Relaxed structures from a DFT study of Mo at the coincidence interface of Ir(111) with N-terminated wurtzite AlN(000-1)

They can include metastable forms and reference structures, such as a clean host or a free molecule. Learned potentials proposed many of the starting structures, and made any amorphous part.

A slab (Al36Ir68MoN36, net moment 5.9 μB), relaxed in r2SCAN with the first 30 atoms held:
141
Lattice="8.1561 4.7089 0 -8.1561 4.7089 0 0 0 34.36" pbc="T T F"
N -0.908 1.564 13.789
N -3.626 3.134 13.798
N 1.811 3.134 13.798
N -3.626 6.273 13.789
N 1.811 6.273 13.789
N -0.908 7.843 13.798
N -6.345 4.703 13.885
N -0.908 4.703 13.885
N 4.53 4.703 13.885
Al -2.703 1.592 14.441
Al 2.735 1.592 14.441
Al 0.014 3.104 14.441
Al -2.753 4.704 14.441
Al 2.684 4.704 14.441
Al 8.121 4.704 14.441
Al 0.016 6.301 14.441
Al -2.704 7.813 14.441
Al 2.733 7.813 14.441
Ir -2.273 2.333 16.893
Ir 3.165 2.333 16.893
Ir 0.44 2.362 16.893
Ir -6.345 4.703 16.882
Ir -3.609 4.707 16.893
Ir -0.908 4.703 16.882
Ir 1.828 4.707 16.893
Ir 4.53 4.703 16.882
Ir 7.265 4.707 16.893
Ir 0.446 7.042 16.893
Ir -2.278 7.071 16.893
Ir 3.159 7.071 16.893
N -2.717 1.568 6.5
N -5.436 6.277 6.5
N 0.001 6.277 6.5
N 0.001 3.136 6.635
N -2.719 4.706 6.635
N 2.718 4.706 6.635
N -2.718 7.845 6.635
N 2.719 7.845 6.635
N 0 9.415 6.635
Al -0.979 1.567 6.966
Al -3.588 3.074 6.965
Al 1.849 3.074 6.965
Al -6.307 4.769 6.956
Al -0.87 4.769 6.956
Al 4.568 4.769 6.956
Al -3.697 6.276 6.966
Al 1.74 6.276 6.966
Al -0.869 7.783 6.965
N -0.892 1.565 8.91
N -3.634 3.148 8.908
N 1.804 3.148 8.908
N -6.352 4.691 8.896
N -0.915 4.691 8.896
N 4.522 4.691 8.896
N -3.61 6.274 8.91
N 1.827 6.274 8.91
N -0.915 7.857 8.908
Al -5.441 6.27 9.41
Al -0.004 6.27 9.41
Al 5.434 6.27 9.41
Al -0.003 3.139 9.451
Al 5.435 3.139 9.451
Al -2.715 4.704 9.451
Al 2.722 4.704 9.451
Al 2.716 7.848 9.451
Al 0.003 9.413 9.451
N -5.444 6.266 11.34
N -0.006 6.266 11.34
N 5.431 6.266 11.34
N -5.442 3.142 11.362
N -0.005 3.142 11.362
N 5.432 3.142 11.362
N -2.711 4.703 11.362
N 2.726 4.703 11.362
N 0.008 9.412 11.362
Al -0.91 1.565 11.893
Al -3.625 3.132 11.898
Al 1.812 3.132 11.898
Al -6.343 4.706 11.927
Al -0.906 4.706 11.926
Al 4.531 4.706 11.926
Al -3.628 6.274 11.893
Al 1.809 6.274 11.893
Al -0.906 7.841 11.898
Ir -0.909 1.564 19.11
Ir 1.821 1.558 19.091
Ir -4.997 3.913 19.091
Ir -2.268 3.931 19.091
Ir 0.441 3.912 19.09
Ir 3.17 3.93 19.092
Ir 5.877 3.912 19.09
Ir -3.628 6.273 19.112
Ir -0.899 6.265 19.091
Ir 1.81 6.272 19.11
Ir 4.539 6.267 19.091
Ir 0.45 8.639 19.092
Ir 0.459 0.785 21.322
Ir -3.626 3.124 21.28
Ir -0.916 3.141 21.316
Ir 1.802 3.139 21.281
Ir 4.524 3.135 21.317
Ir -4.984 5.481 21.315
Ir -2.266 5.496 21.324
Ir 0.448 5.48 21.312
Ir 3.176 5.492 21.322
Ir 5.886 5.477 21.311
Ir -0.9 7.848 21.279
Ir 1.805 7.85 21.316
Ir 3.178 2.346 23.546
Ir -2.268 2.354 23.531
Ir 0.457 2.353 23.542
Ir -6.344 4.703 23.523
Ir -0.905 4.703 23.522
Ir 1.809 4.701 23.539
Ir 4.531 4.705 23.523
Ir 7.243 4.701 23.539
Ir 0.448 7.059 23.532
Ir 3.174 7.063 23.542
Ir -3.63 4.714 23.556
Ir -2.273 7.058 23.558
Ir -0.896 1.562 25.736
Ir 1.82 6.274 25.735
Ir 4.541 6.304 25.745
Ir 0.422 8.605 25.737
Ir 1.836 1.588 25.761
Ir -4.955 3.926 25.779
Ir -2.303 3.917 25.754
Ir 0.479 3.91 25.764
Ir 3.156 3.885 25.751
Ir 5.901 3.894 25.781
Mo -3.615 6.272 25.785
Ir -0.922 6.298 25.769
Ir 0.499 0.702 27.824
Ir -0.965 3.134 27.84
Ir -2.229 5.413 27.847
Ir 3.229 5.449 27.82
Ir 1.708 7.851 27.847
Ir 4.425 3.139 27.87
Ir -4.981 5.594 27.887
Ir 0.466 5.554 27.856
Ir 5.875 5.591 27.858

A slab (Al36Ir68MoN36, net moment 5.9 μB), relaxed in r2SCAN with the first 30 atoms held:
141
Lattice="8.1561 4.7089 0 -8.1561 4.7089 0 0 0 34.36" pbc="T T F"
N -0.908 1.564 13.789
N -3.626 3.134 13.798
N 1.811 3.134 13.798
N -3.626 6.273 13.789
N 1.811 6.273 13.789
N -0.908 7.843 13.798
N -6.345 4.703 13.885
N -0.908 4.703 13.885
N 4.53 4.703 13.885
Al -2.703 1.592 14.441
Al 2.735 1.592 14.441
Al 0.014 3.104 14.441
Al -2.753 4.704 14.441
Al 2.684 4.704 14.441
Al 8.121 4.704 14.441
Al 0.016 6.301 14.441
Al -2.704 7.813 14.441
Al 2.733 7.813 14.441
Ir -2.273 2.333 16.893
Ir 3.165 2.333 16.893
Ir 0.44 2.362 16.893
Ir -6.345 4.703 16.882
Ir -3.609 4.707 16.893
Ir -0.908 4.703 16.882
Ir 1.828 4.707 16.893
Ir 4.53 4.703 16.882
Ir 7.265 4.707 16.893
Ir 0.446 7.042 16.893
Ir -2.278 7.071 16.893
Ir 3.159 7.071 16.893
N -2.717 1.568 6.5
N -5.436 6.277 6.5
N 0.002 6.277 6.5
N 0.001 3.136 6.635
N -2.719 4.706 6.635
N 2.718 4.706 6.635
N -2.718 7.845 6.635
N 2.72 7.845 6.635
N 0 9.415 6.635
Al -0.978 1.567 6.965
Al -3.588 3.073 6.964
Al 1.849 3.073 6.965
Al -6.306 4.769 6.956
Al -0.869 4.769 6.956
Al 4.568 4.769 6.956
Al -3.697 6.276 6.965
Al 1.74 6.276 6.965
Al -0.869 7.782 6.964
N -0.892 1.565 8.91
N -3.633 3.148 8.908
N 1.804 3.148 8.908
N -6.352 4.691 8.896
N -0.915 4.691 8.896
N 4.522 4.691 8.896
N -3.61 6.274 8.91
N 1.827 6.274 8.91
N -0.915 7.857 8.908
Al -5.441 6.27 9.41
Al -0.003 6.27 9.41
Al 5.434 6.27 9.41
Al -0.003 3.139 9.451
Al 5.435 3.139 9.45
Al -2.715 4.704 9.451
Al 2.722 4.704 9.451
Al 2.716 7.848 9.451
Al 0.004 9.413 9.451
N -5.443 6.266 11.341
N -0.006 6.266 11.341
N 5.431 6.266 11.34
N -5.442 3.142 11.362
N -0.005 3.142 11.362
N 5.433 3.142 11.361
N -2.711 4.703 11.362
N 2.726 4.703 11.362
N 0.008 9.412 11.362
Al -0.91 1.565 11.893
Al -3.625 3.132 11.898
Al 1.812 3.132 11.898
Al -6.343 4.706 11.927
Al -0.906 4.706 11.927
Al 4.531 4.706 11.927
Al -3.628 6.274 11.893
Al 1.809 6.274 11.893
Al -0.906 7.841 11.898
Ir -0.912 1.564 19.107
Ir 1.821 1.558 19.09
Ir -4.997 3.915 19.094
Ir -2.269 3.929 19.093
Ir 0.441 3.913 19.088
Ir 3.169 3.931 19.096
Ir 5.876 3.912 19.09
Ir -3.627 6.274 19.11
Ir -0.897 6.265 19.096
Ir 1.811 6.274 19.109
Ir 4.537 6.267 19.092
Ir 0.449 8.641 19.092
Ir 0.458 0.785 21.318
Ir -3.628 3.128 21.293
Ir -0.914 3.138 21.319
Ir 1.811 3.134 21.295
Ir 4.519 3.142 21.326
Ir -4.99 5.473 21.3
Ir -2.267 5.493 21.318
Ir 0.442 5.481 21.3
Ir 3.177 5.488 21.324
Ir 5.895 5.484 21.289
Ir -0.914 7.844 21.293
Ir 1.8 7.842 21.318
Ir -2.275 2.346 23.532
Ir 0.456 2.353 23.541
Ir 3.165 2.351 23.534
Ir -6.348 4.701 23.519
Ir -3.635 4.698 23.538
Ir -0.913 4.705 23.519
Ir 1.807 4.701 23.531
Ir 7.238 4.701 23.53
Ir -2.266 7.056 23.546
Ir 0.442 7.058 23.539
Ir 3.169 7.06 23.546
Ir 4.503 4.691 23.564
Ir -0.892 1.575 25.741
Ir -2.295 3.895 25.744
Ir 5.904 3.915 25.75
Ir -3.635 6.292 25.738
Ir 1.822 6.259 25.739
Ir 0.415 8.618 25.743
Ir 1.83 1.622 25.78
Ir -4.967 3.91 25.76
Ir 0.512 3.909 25.777
Ir -0.906 6.295 25.763
Ir 4.532 6.289 25.751
Mo 3.126 3.893 25.855
Ir 0.46 0.703 27.833
Ir -0.962 3.193 27.831
Ir 4.499 3.186 27.843
Ir -2.301 5.369 27.835
Ir 3.189 5.433 27.846
Ir 1.7 7.886 27.831
Ir -4.936 5.485 27.864
Ir 0.483 5.52 27.864
Ir 5.913 5.498 27.853

A slab (Al36Ir68MoN36, net moment 5.9 μB), relaxed in r2SCAN with the first 30 atoms held:
141
Lattice="8.1561 4.7089 0 -8.1561 4.7089 0 0 0 34.36" pbc="T T F"
N -0.908 1.564 13.789
N -3.626 3.134 13.798
N 1.811 3.134 13.798
N -3.626 6.273 13.789
N 1.811 6.273 13.789
N -0.908 7.843 13.798
N -6.345 4.703 13.885
N -0.908 4.703 13.885
N 4.53 4.703 13.885
Al -2.703 1.592 14.441
Al 2.735 1.592 14.441
Al 0.014 3.104 14.441
Al -2.753 4.704 14.441
Al 2.684 4.704 14.441
Al 8.121 4.704 14.441
Al 0.016 6.301 14.441
Al -2.704 7.813 14.441
Al 2.733 7.813 14.441
Ir -2.273 2.333 16.893
Ir 3.165 2.333 16.893
Ir 0.44 2.362 16.893
Ir -6.345 4.703 16.882
Ir -3.609 4.707 16.893
Ir -0.908 4.703 16.882
Ir 1.828 4.707 16.893
Ir 4.53 4.703 16.882
Ir 7.265 4.707 16.893
Ir 0.446 7.042 16.893
Ir -2.278 7.071 16.893
Ir 3.159 7.071 16.893
N -2.717 1.568 6.5
N -5.436 6.277 6.5
N 0.002 6.277 6.5
N 0.001 3.136 6.635
N -2.719 4.707 6.635
N 2.719 4.707 6.635
N -2.718 7.845 6.635
N 2.72 7.845 6.635
N 0 9.416 6.635
Al -0.978 1.567 6.966
Al -3.588 3.074 6.965
Al 1.85 3.074 6.965
Al -6.306 4.77 6.957
Al -0.869 4.77 6.957
Al 4.568 4.769 6.957
Al -3.697 6.276 6.965
Al 1.74 6.276 6.966
Al -0.869 7.783 6.965
N -0.891 1.565 8.91
N -3.633 3.148 8.908
N 1.804 3.148 8.909
N -6.352 4.691 8.896
N -0.915 4.691 8.897
N 4.523 4.691 8.896
N -3.61 6.274 8.91
N 1.827 6.274 8.91
N -0.914 7.857 8.908
Al -5.441 6.271 9.41
Al -0.003 6.271 9.41
Al 5.434 6.271 9.41
Al -0.002 3.139 9.451
Al 5.435 3.139 9.451
Al -2.715 4.704 9.451
Al 2.723 4.704 9.451
Al 2.716 7.848 9.451
Al 0.004 9.413 9.451
N -5.443 6.267 11.34
N -0.006 6.267 11.34
N 5.431 6.267 11.34
N -5.442 3.143 11.362
N -0.005 3.143 11.362
N 5.433 3.143 11.362
N -8.148 4.703 11.362
N -2.711 4.703 11.362
N 2.727 4.703 11.362
Al -0.91 1.565 11.893
Al -3.624 3.132 11.898
Al 1.813 3.132 11.898
Al -6.343 4.706 11.927
Al -0.906 4.706 11.927
Al 4.532 4.706 11.927
Al -3.628 6.274 11.893
Al 1.809 6.274 11.893
Al -0.906 7.841 11.898
Ir -0.911 1.564 19.108
Ir 1.819 1.557 19.089
Ir -4.996 3.912 19.091
Ir -2.268 3.929 19.093
Ir 0.439 3.912 19.095
Ir 3.168 3.931 19.09
Ir 5.877 3.911 19.091
Ir -3.627 6.271 19.107
Ir -0.897 6.265 19.091
Ir 1.808 6.273 19.11
Ir 4.536 6.265 19.095
Ir 0.449 8.642 19.096
Ir 0.461 0.775 21.3
Ir -3.622 3.135 21.295
Ir -0.912 3.139 21.327
Ir 1.81 3.133 21.295
Ir 4.521 3.138 21.32
Ir -4.988 5.481 21.314
Ir -2.269 5.497 21.29
Ir 0.448 5.475 21.32
Ir 3.184 5.492 21.301
Ir 5.894 5.479 21.314
Ir -0.907 7.835 21.293
Ir 1.807 7.841 21.32
Ir -2.265 2.346 23.546
Ir 0.46 2.346 23.534
Ir 3.167 2.351 23.54
Ir -6.343 4.701 23.518
Ir -3.62 4.7 23.528
Ir 1.811 4.698 23.53
Ir 4.534 4.705 23.52
Ir 7.254 4.696 23.536
Ir -2.256 7.052 23.534
Ir 0.455 7.059 23.544
Ir 3.182 7.055 23.541
Ir -0.883 4.69 23.564
Ir -0.89 1.583 25.74
Ir -4.95 3.917 25.742
Ir -2.283 3.912 25.74
Ir -3.633 6.294 25.743
Ir 1.807 6.263 25.742
Ir 1.801 1.623 25.783
Ir 3.108 3.909 25.768
Ir 5.917 3.903 25.751
Ir -0.906 6.287 25.752
Ir 4.531 6.294 25.765
Ir 0.431 8.615 25.756
Mo 0.495 3.9 25.86
Ir -0.926 3.196 27.839
Ir 4.537 3.229 27.828
Ir -4.941 5.416 27.846
Ir -2.298 5.449 27.847
Ir 1.905 7.912 27.826
Ir 0.407 0.72 27.857
Ir 0.463 5.419 27.855
Ir 5.971 5.378 27.85
Ir 3.125 5.478 27.863
